DFT results

When the etch step (*O)SiF3 + ClF3(g) → *OClF2 + SiF4(g) (ClF3 breaking the last Si-O back bond; once the site has reacted with 2 HF) on (101)-oriented SiO2 in the alpha-cristobalite phase with 4.9 surface F atoms per nm² (simulation box with 1.63 nm² in-plane area) is calculated with r²SCAN+rVV10 (remark: other bonds change too), the vibrational zero-point energy of the separated products relative to that of the separated reactants is 0.00 eV.